Calculated properties

At the r2SCAN+rVV10 level, rhombohedral PaPu$_{3}$Rb$_{4}$S$_{8}$ [R$\bar{3}$m] shows a states at Fermi level with spin-orbit coupling of 0.67 per eV per atom.
At the DFT-r2SCAN level, cubic CNi$_{2}$Ta$_{4}$ [Fd$\bar{3}$m] shows a states at Fermi level with spin-orbit coupling of 0.91 per eV per atom and a cohesive energy with spin-orbit coupling of 7.16 eV/atom.
At the DFT-r2SCAN level, γ2′-AuCd shows a states at Fermi level with spin-orbit coupling of 0.26 per eV per atom.
At the DFT-r2SCAN level, orthorhombic AlFe$_{2}$Pt$_{5}$ [Pbam] shows a states at Fermi level with spin-orbit coupling of 0.42 per eV per atom and a cohesive energy with spin-orbit coupling of 5.32 eV/atom.
According to DFT-r2SCAN, tetragonal Mo$_{4}$Ta$_{3}$Ti [P4/mmm] has a states at Fermi level with spin-orbit coupling of 1.03 per eV per atom.
According to DFT-r2SCAN, tetragonal ScSnTi [P4/nmm] has a states at Fermi level with spin-orbit coupling of 0.63 per eV per atom.
At the DFT-r2SCAN level, trigonal FeIrRh [P3m1] shows a states at Fermi level with spin-orbit coupling of 1.09 per eV per atom and a cohesive energy with spin-orbit coupling of 5.48 eV/atom.
According to DFT-r2SCAN, monoclinic Ca$_{3}$N$_{6}$Pu$_{2}$U [C2/m] has a states at Fermi level with spin-orbit coupling of 0.34 per eV per atom.
According to DFT-r2SCAN, orthorhombic FeIrSc [Imma] has a states at Fermi level with spin-orbit coupling of 0.59 per eV per atom and a cohesive energy with spin-orbit coupling of 5.68 eV/atom.
At the DFT-r2SCAN level, monoclinic MnPt$_{3}$Rh$_{2}$ [C2/c] shows a states at Fermi level with spin-orbit coupling of 1.05 per eV per atom and a cohesive energy with spin-orbit coupling of 5.14 eV/atom.
According to DFT-r2SCAN, monoclinic H$_{2}$Ta$_{3}$ [C2/m] has a states at Fermi level with spin-orbit coupling of 0.39 per eV per atom and a cohesive energy with spin-orbit coupling of 5.65 eV/atom.
According to DFT-r2SCAN, orthorhombic NiPt$_{4}$Ta [Cmmm] has a states at Fermi level with spin-orbit coupling of 0.67 per eV per atom and a cohesive energy with spin-orbit coupling of 5.99 eV/atom.